First-principles data

CaPd<sub>5</sub> (21-30) surface [P6/mmm] by DFT (r2SCAN) → E<sub>surf</sub> 1.4 J m⁻²
rock-salt barium oxide (100) surface by DFT (r2SCAN) → E<sub>surf</sub> 0.4 J m⁻²
Mg2SeS [R-3m], (10-14) surface by r2SCAN+rVV10 → E<sub>surf</sub> 0.7 J m⁻²
Co2B [I4/mcm], (211) surface by DFT (r2SCAN) → E<sub>surf</sub> 2.6 J m⁻²
Fe<sub>8</sub>Co<sub>3</sub>Pt (116) surface [I4/mmm] by DFT (r2SCAN) → E<sub>surf</sub> 2.5 J m⁻²
CsAgCdTe<sub>2</sub> (302) surface [Pnma] by r2SCAN+rVV10 → E<sub>surf</sub> 0.4 J m⁻²
Sc2ZrNb2Sn2H8 [P4/mmm], (103) surface by DFT (r2SCAN) → E<sub>surf</sub> 1.0 J m⁻²
BaSn3S4 [Pm], (110) surface by r2SCAN+rVV10 → E<sub>surf</sub> 0.5 J m⁻²
rhombohedral NaSc3S4(01-15) slab [R-3m, #166] by DFT (r2SCAN) → E<sub>surf</sub> 0.7 J m⁻²
ZnAl<sub>3</sub> (100) surface [Pm-3m] by DFT (r2SCAN) → E<sub>surf</sub> 1.0 J m⁻²
Tc<sub>5</sub>BeSi<sub>2</sub> (101) surface [I4/mcm] by DFT (r2SCAN) → E<sub>surf</sub> 2.4 J m⁻²
HfTi<sub>2</sub>Nb<sub>4</sub> (10-17) surface [R-3m] by DFT (r2SCAN) → E<sub>surf</sub> 2.0 J m⁻²